First-principles data

Pb1 Si5 (C2/m, #12) by PET-OMat-S (machine-learned potential) -> K$_0$ 68 GPa